Computed values

Compound; Space group; Theory; Centroid of the occupied In 5s PDOS (E_VBM = 0) [eV]; In 5p PDOS per atom integrated over occupied states; Br 4p PDOS per atom integrated over occupied states; Centroid of the occupied Br 4p PDOS (E_VBM = 0) [eV]
K₂LaInBr₆; P2₁/c; r2SCAN+rVV10; -2.21; 0.9; 5.5; -2.24